Task: estimate the SG4 result for wurtzite BeO (P63mc) (+1% uniaxial strain along [1-100]).
Answer: static ε_r 7.2
In experiments on unstrained BeO (P63mc), the static permittivity is 6.6.